| Crystal | Space group | Case | Method | Remark | Result |
|---|---|---|---|---|---|
| oxygen vacancy (V_O) in the vicinity of the HfO2/GaAs(110) interface | - | 0.8 Å into the amorphous HfO2 from interface 1, the upper (110) face of GaAs against HfO2, at a site bonded to 1 Ga + 2 Hf | HSE06 | one site in one model; one charge is only metastable; a lower structure may be missing; this method missed its lab check; includes rebonding | ΔQ (+2/0) 10.8 amu^½ Å |
| 4H-SiC | P63mc | Mg on Si's site next to a vacancy of Si, on the hexagonal site of Si and the quasi-cubic site of Si, net spin 2 μB at charge -2 and 3 μB at charge -3 | HSE06 | the same atoms are lower as another defect; the spin is unsure; may be a broken-symmetry spin state; the pair isn't bound at some charges | ΔQ (-2/-3) 0.67 amu^½ Å; largest single-atom relaxation between charge states -2 and -3 0.06 Å |
| rutile GeO2 | P42/mnm | Ag on Ge's site, net spin 1 μB at charge 0 and 2 μB at charge -1 | DD-r2SCAN | - | ΔQ (0/-1) 1.12 amu^½ Å; largest single-atom relaxation between charge states 0 and -1 0.09 Å |
| wurtzite GaN | P63mc, No. 186 | Li(Ga)-F(i), net magnetization 0 μB (q = -1), 1 μB (q = -2) | DD-r2SCAN | - | ΔQ (-1/-2) 6.03 amu^½ Å; largest single-atom relaxation between charge states -1 and -2 1.25 Å |
| diamond cubic Si | Fd-3m | In on Si's site next to Sn on Si's site, net spin 1 μB at charge 0 and 0 μB at charge -1 | r2SCAN | the pair isn't bound at some charges | ΔQ (0/-1) 1.28 amu^½ Å; largest single-atom relaxation between charge states 0 and -1 0.06 Å |
| an O vacancy near the interface of orthorhombic HfO2(100) on amorphous SiO2 | - | 5.7 Å into the orthorhombic HfO2 from interface 2, at a site bonded to 3 Hf | HSE06 | one site in one model; this method missed its lab check | ΔQ (0/-2) 6.9 amu^½ Å |
| an O vacancy near the interface of HfSiO4 on Si(001) | - | 2.7 Å into the amorphous HfSiO4 from interface 1, the upper (001) face of Si against HfSiO4, at a site bonded to 2 Hf + 1 Si | HSE06 | one site in one model; a metastable level; includes a wider rearrangement of the stack; this method missed its lab check; includes rebonding | ΔQ (+1/0) 22.8 amu^½ Å |
| MgO | Fm-3m | Re on Mg's site, net spin 1 μB at charge +4 and 2 μB at charge +3 | HSE06 | an unsure charge correction | ΔQ (+4/+3) 1.04 amu^½ Å; largest single-atom relaxation between charge states +4 and +3 0.08 Å |